## amorphous SiO2 layer between (110)-oriented tungsten electrodes with an additional 1.8 oxygen atoms per square nanometre, W vacancy (in the electrode's outer plane; nearest its centre are O at 2.1 Å, O at 2.5 Å and W at 2.7 Å) in a stack
PBEsol on r2SCAN geometries results
remark: atoms' shifts narrowly missed their lab check; one small model of the interface; the stack has a lower, rebuilt form
defect-induced initial-state ΔE_B(O 1s) for one atom at a distance of 2.1 Å from the defect center: -0.59 eV
defect-induced initial-state ΔE_B(O 1s) for one atom at a distance of 2.5 Å from the defect center: -0.56 eV
defect-induced chemical shift of the tungsten 4f binding energy (initial state, one atom, 3rd highest value among 3 environments at 2.7 Å from the defect centre): -0.09 eV
defect-induced initial-state W 4f core-level shift averaged over 2 atoms at 2.7 Å from the defect centre, 2nd highest of the 3 groups at that distance: -0.01 eV
initial-state W 4f binding-energy shift caused by the defect (mean over 2 atoms 2.7 Å from the defect's centre, the highest in value of 3 sorts there): 0.05 eV
defect-induced initial-state ΔE_B(W 4f) for one atom at a distance of 2.8 Å from the defect center: 0.22 eV

## amorphous SiO2/amorphous InGaZnO4 heterostructure, O vacancy with added S (charge +6; 2.8 Å into the amorphous InGaZnO4 from the interface; nearest its centre are S at 0.0 Å, O at 1.5 Å and O at 1.5 Å) in a stack
PBEsol on HSE06 geometries results
remark: atoms' shifts narrowly missed their lab check; one small model of the interface; includes a wider rearrangement of the stack; an unsure alignment; atoms move off their sites; the passivant doesn't stay bonded at the defect
defect-induced initial-state ΔE_B(O 1s) for one atom at a distance of 3.9 Å from the defect center: 0.02 eV
defect-induced initial-state ΔE_B(In 3d) for one atom at a distance of 3.9 Å from the defect center: 0.78 eV
defect-induced initial-state ΔE_B(O 1s) for one atom at a distance of 4.0 Å from the defect center: 0.45 eV
defect-induced initial-state ΔE_B(O 1s) for one atom at a distance of 4.1 Å from the defect center: 0.48 eV

## amorphous ZrO2/amorphous Al2O3 heterostructure, O vacancy (charge +1; spin moment 1 μB; 5.7 Å into the amorphous ZrO2 from the interface; nearest its centre are Zr at 2.1 Å, Zr at 2.1 Å and Zr at 2.2 Å) in a stack
PBEsol on HSE06 geometries results
remark: atoms' shifts narrowly missed their lab check; one small model of the interface
defect-induced O 1s XPS binding energy shift in the initial-state approximation for the one atom of the higher-valued of 2 types located 3.5 Å from the center of the defect: 0.19 eV
defect-induced initial-state ΔE_B(O 1s) for one atom at a distance of 3.6 Å from the defect center: 0.11 eV
defect-induced initial-state ΔE_B(O 1s) for one atom at a distance of 3.8 Å from the defect center: 0.25 eV
initial-state O 1s core-level shift (CLS) in binding energy due to the defect for a single atom at 3.9 Å from its centre (lower in value of 2 inequivalent sites there): 0.13 eV
defect-induced O 1s XPS binding energy shift in the initial-state approximation for the one atom of the higher-valued of 2 types located 3.9 Å from the center of the defect: 0.19 eV

## amorphous SiO2 with an orthorhombic Hf0.5Zr0.5O2(100) overlayer, O vacancy (charge +2; 5.8 Å into the amorphous SiO2 from the interface; nearest its centre are O at 1.8 Å, Si at 1.9 Å and Si at 2.0 Å) in a stack
PBEsol on HSE06 geometries results
remark: atoms' shifts narrowly missed their lab check; one small model of the interface; the alloy is an ordered stand-in
defect-induced initial-state ΔE_B(O 1s) for one atom at a distance of 1.8 Å from the defect center: 3.01 eV
defect-induced initial-state ΔE_B(Si 2p) for one atom at a distance of 1.9 Å from the defect center: 3.03 eV
defect-induced initial-state ΔE_B(Si 2p) for one atom at a distance of 2.0 Å from the defect center: 3.03 eV
defect-induced initial-state ΔE_B(O 1s) for one atom at a distance of 2.1 Å from the defect center: 2.76 eV
defect-induced initial-state ΔE_B(O 1s) for one atom at a distance of 2.6 Å from the defect center: 2.61 eV
defect-induced chemical shift of the oxygen 1s binding energy (initial state, one atom, 3rd highest value among 3 environments at 2.7 Å from the defect centre): 2.49 eV

## amorphous Al2O3/amorphous In3GaZn2O8 heterostructure, interstitial H (charge +1; 3.6 Å into the amorphous Al2O3 from the interface; nearest its centre are H at 0.0 Å, O at 1.0 Å and O at 2.1 Å) in a stack
PBEsol on HSE06 geometries results
remark: atoms' shifts narrowly missed their lab check; one small model of the interface; includes a wider rearrangement of the stack
defect-induced initial-state ΔE_B(O 1s) for one atom at a distance of 1.0 Å from the defect center: 2.79 eV
defect-induced initial-state ΔE_B(O 1s) for one atom at a distance of 2.1 Å from the defect center: 0.33 eV
defect-induced initial-state ΔE_B(O 1s) for one atom at a distance of 2.2 Å from the defect center: 0.34 eV
initial-state Al 2p core-level shift (CLS) in binding energy due to the defect for a single atom at 2.3 Å from its centre (lower in value of 2 inequivalent sites there): 0.70 eV
defect-induced Al 2p XPS binding energy shift in the initial-state approximation for the one atom of the higher-valued of 2 types located 2.3 Å from the center of the defect: 0.83 eV
defect-induced initial-state ΔE_B(Al 2p) for one atom at a distance of 2.4 Å from the defect center: 0.80 eV

## Al2O3 on Al0.25Ga0.75N(0001), interstitial H (charge +1; 4.9 Å into the amorphous Al2O3 from the interface at the N face (000-1) of Al0.25Ga0.75N; nearest its centre are H at 0.0 Å, O at 1.0 Å and O at 1.6 Å) in a stack
PBEsol on HSE06 geometries results
remark: atoms' shifts narrowly missed their lab check; one small model of the interface; the glass has partly ordered
defect-induced initial-state ΔE_B(O 1s) for one atom at a distance of 1.0 Å from the defect center: 2.31 eV
defect-induced initial-state ΔE_B(O 1s) for one atom at a distance of 1.6 Å from the defect center: 0.96 eV
defect-induced initial-state ΔE_B(Al 2p) for one atom at a distance of 2.2 Å from the defect center: 1.11 eV
defect-induced initial-state ΔE_B(Al 2p) for one atom at a distance of 2.4 Å from the defect center: 0.38 eV
defect-induced initial-state ΔE_B(Al 2p) for one atom at a distance of 2.5 Å from the defect center: 0.72 eV
defect-induced initial-state ΔE_B(Al 2p) for one atom at a distance of 2.6 Å from the defect center: 0.55 eV

## amorphous ZrO2/amorphous SiO2 heterostructure, interstitial H (charge -1; 0.4 Å into the amorphous SiO2 from the interface; nearest its centre are H at 0.0 Å, Zr at 1.8 Å and O at 2.6 Å) in a stack
PBEsol on HSE06 geometries results
remark: atoms' shifts narrowly missed their lab check; one small model of the interface; includes a wider rearrangement of the stack
initial-state O 1s core-level shift (CLS) in binding energy due to the defect for a single atom at 3.5 Å from its centre (lower in value of 2 inequivalent sites there): -0.15 eV
defect-induced O 1s XPS binding energy shift in the initial-state approximation for the one atom of the higher-valued of 2 types located 3.5 Å from the center of the defect: 0.06 eV
defect-induced initial-state ΔE_B(Si 2p) for one atom at a distance of 3.6 Å from the defect center: -0.15 eV

## amorphous HfO2/amorphous InGaZnO4 heterostructure, Si on Ga's site with added H (charge +2; 2.6 Å into the amorphous InGaZnO4 from the interface; nearest its centre are O at 0.9 Å, H at 1.3 Å and Si at 1.3 Å) in a stack
PBEsol on HSE06 geometries results
remark: atoms' shifts narrowly missed their lab check; one small model of the interface; includes a wider rearrangement of the stack
defect-induced initial-state ΔE_B(O 1s) for one atom at a distance of 0.9 Å from the defect center: 0.54 eV
defect-induced initial-state ΔE_B(O 1s) for one atom at a distance of 2.0 Å from the defect center: 1.05 eV
defect-induced initial-state ΔE_B(O 1s) for one atom at a distance of 2.1 Å from the defect center: 0.87 eV
defect-induced initial-state ΔE_B(O 1s) for one atom at a distance of 2.6 Å from the defect center: 0.61 eV
defect-induced initial-state ΔE_B(O 1s) for one atom at a distance of 2.7 Å from the defect center: 0.93 eV
initial-state Zn 2p core-level shift (CLS) in binding energy due to the defect for a single atom at 2.8 Å from its centre (lower in value of 2 inequivalent sites there): -0.21 eV